When a vacancy of N next to interstitial H in beta-Si3N4 in P63/m (on the N site with 3 Si neighbours at a mean 1.73 Å, net spin 0 μB at charge +2 and 1 μB at charge +1) is calculated with DD-r²SCAN (remark: one charge is never the lowest (negative U); such values missed their lab check), the relaxation energy (charge +2, from the geometry of charge +1) is 1.62 eV, the Huang Rhys factor (charge +2, from the geometry of charge +1) is 44, the effective phonon energy (charge +2, along the +2/+1 configuration coordinate) is 33 meV, the relaxation energy (charge +1, from the geometry of charge +2) is 1.20 eV, the Huang Rhys factor (charge +1, from the geometry of charge +2) is 27 and the effective phonon energy (charge +1, along the +2/+1 configuration coordinate) is 39 meV.
We ran HISS on the Mg_Si-F_i complex in 4H-SiC (h configuration on the Si sublattice, M(q = -1) = 0 μ_B, M(q = -2) = 1 μ_B, with the q = -1 state metastable) (remark: a lower electronic state was found; one charge is never the lowest (negative U); such values missed their lab check) and found that its relaxation energy (charge -1, from the geometry of charge -2) is 2.01 eV.
We ran DD-r²SCAN on the W_Hf-V_Hf complex in monoclinic HfO2 (spin magnetic moments of 0 and 1 μB in charge states 0 and -1, respectively) (remark: one charge is never the lowest (negative U); from an extrapolated curve; such values missed their lab check) and found that its relaxation energy (charge 0, from the geometry of charge -1) is 3.04 eV.